{"compound": "Ge5SiN8", "space_group": "Pm", "method": "PET-MAD-S 1.6 (machine-learned potential)", "volume [Å³/atom]": 12.0}
{"compound": "ordered Mg0.75Zn0.25O", "space_group": "Pm-3m", "system": "external pressure of 5 GPa", "method": "DFT (LDA)", "volume [Å³/atom]": 8.9}